Relaxed structures from a DFT study of an ordered monolayer of the alcohol C18H38O (R-OH → RO* + ½ H2, R = octadecyl) on bare Ta(110)

They can include metastable forms, forms that only their symmetry keeps from distorting, and reference structures, such as a clean host or a free molecule. Many lattices were held, and may come from another functional. Learned potentials proposed many of the starting structures, and made any amorphous part.

A slab (36 C, 74 H, 2 O and 28 Ta atoms), relaxed in rev-vdW-DF2 with the first 14 atoms held:
140
Lattice="8.5572 8.0679 0 -3.8032 2.6893 0 0 0 48" pbc="T T F"
Ta -1.902 1.345 1
Ta 0.951 1.345 1
Ta 0 4.034 1
Ta 2.852 4.034 1
Ta 1.902 6.723 1
Ta 4.754 6.723 1
Ta 3.803 9.412 1
Ta 0 0 3.329
Ta -0.951 2.689 3.329
Ta 1.902 2.689 3.329
Ta 0.951 5.379 3.329
Ta 3.803 5.379 3.329
Ta 2.852 8.068 3.329
Ta 5.705 8.068 3.329
Ta 0.009 4.023 5.646
Ta 1.909 6.715 5.642
Ta 4.749 6.726 5.618
Ta 3.792 9.427 5.641
Ta -1.915 1.361 5.677
Ta 0.942 1.355 5.654
Ta 2.864 4.022 5.678
Ta 2.853 8.074 7.849
Ta -0.028 0.029 7.898
Ta 0.974 5.351 7.886
Ta 3.827 5.405 7.932
Ta 5.663 8.051 7.929
Ta -0.935 2.706 7.954
Ta 1.892 2.689 7.962
O 3.409 3.702 9.292
O 6.107 9.729 9.27
H 1.828 6.528 10.642
H -0.391 1.779 10.734
C 6.053 9.625 10.73
C 3.502 3.696 10.755
H 4.822 5.388 10.838
H 5.977 8.548 10.977
H -1.269 3.266 11.089
H 2.616 4.238 11.139
H -0.364 5.329 11.077
H 5.122 10.121 11.066
C 1.003 7.025 11.193
C -1.254 2.18 11.308
H 3.438 7.066 12.369
H 1.136 2.008 12.547
H 2.685 8.64 12.623
C 1.302 6.977 12.69
C -1.004 1.945 12.795
H 0.41 3.576 12.895
H -1.042 0.861 13.02
H 1.284 5.928 13.049
C 2.677 7.591 12.981
C 0.369 2.503 13.175
H 4.324 4.823 13.264
H -1.794 2.418 13.411
H 5.223 7.594 14.068
H -0.92 5.045 14.282
H 4.506 9.187 14.345
C 3.093 7.549 14.45
C 0.753 2.358 14.642
H 2.204 3.959 14.583
C 4.485 8.134 14.695
H 3.071 6.5 14.81
H 0.702 1.292 14.942
C 2.155 2.901 14.914
H 2.35 8.094 15.065
H 0.017 2.887 15.278
H 7.054 8.093 15.775
H 0.911 5.495 15.976
H -2.197 1.625 16.064
C 4.923 8.076 16.159
H 4.039 4.413 16.261
C 2.588 2.813 16.374
C 6.323 8.639 16.405
H 4.887 7.024 16.508
C 0.191 6.051 16.609
H -1.262 4.448 16.712
H 4.192 8.624 16.784
H 1.866 3.364 17.009
H 0.333 0.507 17.493
H 2.762 5.979 17.669
H -0.356 2.107 17.787
C 6.757 8.564 17.869
H 2.082 7.584 17.956
C -0.398 1.051 18.123
C 0.635 5.98 18.067
H 6.715 7.509 18.21
C 2.039 6.531 18.301
H 0.59 4.928 18.415
H 6.028 9.111 18.498
H 3.716 3.844 18.7
H -1.636 3.679 19.217
H 4.609 6.464 19.373
H 1.47 2.588 19.505
C 0.034 0.97 19.587
H 3.923 8.066 19.667
C 1.432 1.533 19.844
C 2.479 6.458 19.761
H 4.75 10.671 19.923
C 3.881 7.011 20.005
H 2.436 5.404 20.104
H -0.7 1.511 20.218
H 1.753 7.007 20.392
H 0.192 4.184 20.942
H 6.446 6.959 21.091
H -0.519 5.776 21.232
C -1.943 4.147 21.309
H 5.743 8.552 21.392
C 4.314 6.93 21.467
H -1.975 3.092 21.648
C -0.549 4.72 21.569
C 5.71 7.495 21.723
H 4.279 5.874 21.801
H 1.122 1.996 21.935
H 3.579 7.467 22.097
H 2.012 4.709 22.678
H 4.466 10.141 22.813
C -0.124 4.643 23.035
H 1.28 6.289 22.974
H -0.999 0.97 23.13
C 6.137 7.407 23.187
C 1.261 5.231 23.303
H -0.144 3.586 23.367
H 6.106 6.349 23.515
C 7.53 7.977 23.45
H -0.871 5.169 23.66
H 5.398 7.939 23.818
H 3.834 5.27 24.436
H -2.249 2.6 24.55
C 1.68 5.15 24.772
H 3.064 6.837 24.764
H 0.805 1.482 24.906
C 7.961 7.879 24.914
C 3.053 5.767 25.035
H 1.679 4.09 25.091
C -3.016 3.099 25.166
H 4.148 9.506 25.224
H 0.918 5.654 25.395
H 7.213 8.388 25.548
H 3.34 5.688 26.095
H -2.715 3.006 26.221
